Simulation summary

Ti2ZnN (space group P63/mmc)
functional: SOGGA
remark: without LO-TO splitting
highest-frequency Γ mode without LO–TO splitting: 641 cm⁻¹

LaCu2In3 (space group P6/mmm)
functional: MACE-MPA-0 (machine-learned potential)
lowest zone-center optical phonon frequency (negative if imaginary): -35.34 cm⁻¹

W2AgRh (space group Pmm2)
functional: GGA-PBEsol
remark: without LO-TO splitting
highest-frequency Γ mode without LO–TO splitting: 220 cm⁻¹

SrIr2In2 (space group I4/mmm)
functional: PET-OMat-S (machine-learned potential)
enthalpy of formation: -0.32 eV per atom

Y2Cu2Sn2Se5S (space group P1)
functional: GGA-PBEsol
density ρ: 5.956 g/cm^3
mean nearest-neighbour (NN) spacing: 2.543 Å
a-axis length: 3.949 Å
lattice parameter b: 6.871 Å
c: 10.41 Å
average S nearest-neighbor distance: 2.304 Å

AlBN2 (space group P-4m2), under biaxial strain of -0.75% in the (110) plane
functional: r²SCAN
a-axis length: 2.800 Å
c: 4.081 Å
density ρ: 3.415 g/cm^3
mean nearest-neighbour (NN) spacing: 1.691 Å
shortest Al–neighbor distance in the first coordination shell: 1.829 Å
distance from Al to its farthest first-shell neighbor: 1.829 Å

In2AlPSb2 (space group Cm)
functional: r²SCAN
mean atomic volume: 29.8 Å³ per atom

IrNiSn4 (space group R-3m)
functional: HSE12s
remark: without LO-TO splitting
highest-frequency Γ mode without LO–TO splitting: 182 cm⁻¹

In2Ga2PNAs2 (space group Pm)
functional: MS1
formation energy referenced to the Pmn21 phases of InGaNAs and InGaPAs: 25.88 meV atom⁻¹

CdZn5STe5 (space group Cm)
functional: Stillinger-Weber (force field)
G_Hill: 24.08 GPa
isotropic Young's modulus in the Voigt–Reuss–Hill (VRH) scheme: 63.88 GPa
largest normal-mode wavenumber at the simulation cell's Brillouin-zone center: 404.6 cm⁻¹
Hill-averaged Poisson ratio: 0.326
aggregate compressional wave velocity V_P: 4.103 km/s
S-wave velocity of the polycrystalline material: 2.083 km/s

TaNb5S6 (space group P-31m)
functional: MACE-MPA-0 (machine-learned potential)
mean atomic volume: 15.7 Å³ per atom

Rb6Au4BrCl (space group I4/mmm)
functional: GW (G0W0@r2SCAN)
calculated energy gap: 2.26 eV

zinc-blende BeS, under biaxial strain of -1% in the (110) plane
functional: GGA-PBEsol
lowest zone-center optical phonon frequency (negative if imaginary): 581.5 cm⁻¹
κ_l,avg (300 K): 201.2 W/m-K
Tr(κ_L)/3 at room temperature with zero isotopic mass variance: 225.6 W/m-K

MgCN2 (space group P63/mmc), -3.6% uniaxial strain along [1-100], other dimensions held
functional: HSE06+BSE
ground-state direct-exciton binding energy: 1.177 eV
n(589 nm) with excitonic effects: 1.936

Rb4HgP2 (space group R-3m)
functional: r²SCAN
calculated E_g (direct): 1.200 eV

ordered GaTe0.5Se0.5 (space group R3m)
functional: DFT-LDA
remark: doubtful: the gap is so narrow that the bands may be inverted
harmonic mean of the directional hole effective masses: 0.108 m0

Hg2Zn3S3Te2 (space group R3m)
functional: r²SCAN
density ρ: 6.178 g/cm^3
mean nearest-neighbour (NN) spacing: 2.452 Å
a-axis length: 4.139 Å
c: 51.56 Å
average of the 4 shortest interatomic distances from the Hg site: 2.665 Å

HfVSe2Te2 (space group P-6m2)
functional: r2SCAN+rVV10
DOS within ~0.2 eV of E_F: 0.390 states/eV per atom
near-E_F spin polarization: 35.47 %
largest local spin magnetic moment μ_spin: 1.485 μB

Sr2CaMoO6 (space group C2/m)
functional: HISS
lowest zone-center optical phonon frequency (negative if imaginary): 70.06 cm⁻¹

SnSe2O6 (space group P2_1/c), under biaxial strain of -1.2% in the (100) plane
functional: HSE
remark: without LO-TO splitting
highest-frequency Γ mode without LO–TO splitting: 926 cm⁻¹

NbNi2 (space group Cmcm)
functional: AM05
remark: doubtful: it includes the strain energy of another functional's geometry
enthalpy of formation: -0.26 eV per atom

KLiSnS2 (space group C2/m)
functional: GGA-PBEsol
mean atomic volume: 25.9 Å³ per atom

WMoS2Se2 (space group P-6m2)
functional: BEEF-vdW
lowest zone-center optical phonon frequency (negative if imaginary): 12.42 cm⁻¹

Si3Se4 (space group C2/m)
functional: HSE
mean atomic volume: 20.7 Å³ per atom